Computed values

Compound; Space group; System; Functional; Remark; Result
L10 NiFe; -; (110)-oriented surface, thickness t = 7.1 Å; DFT-PBEsol; doubtful: it includes the strain energy of another functional's geometry; surface formation energy 3.01 J/m^2
GeBi2Te4; -; isolated sheet; DFT (LDA); doubtful; ionization energy 5.47 eV
rhombohedral GaAl5N6; R3; -; DFT-r2SCAN; -; "computed largest spacing between adjacent energy levels near the Fermi level 4.193 eV; computed HOMO-LUMO gap 4.193 eV"
orthorhombic Nb2C; Pnma; (100)-oriented surface, thickness t = 21.7 Å; optB88-vdW; -; electron work function 3.47 eV
m-HfO2; -; Bi at the Hf position (Bi_Hf), site fraction 1/8; PET-OMat-S (machine-learned potential); -; energy of substitution 8.42 eV
cubic Li3Ag; Fm-3m; neutral Ag vacancy (V_Ag), 32 atoms per supercell; DFT-PBEsol; -; near-Fermi-level density of states (DOS, window half-width ≈ 0.4 eV) 0.370 states/eV per atom
GeSc2SeTe3; Imm2; -; DFT (LDA); -; "lattice constant a 5.647 Å; lattice constant b 5.735 Å; c 11.10 Å; crystallographic density D_x 5.766 g/cm³; ⟨d_NN⟩ 2.728 Å; shortest nearest-neighbor distance 2.568 Å"
monoclinic HfZrS4; P21/m; In at the Zr position (In_Zr), site fraction 1/4; DFT-r2SCAN; -; "total spin magnetic moment of the cell 0.958 μB; max. atomic spin moment m_s 0.254 μB"